First-principles data

| compound | symmetry | method | magnetic moment [μ_B/atom] |
|---|---|---|---|
| Pd9FeTi2 | P4/mmm, No. 123 | r2SCAN | 0.38 |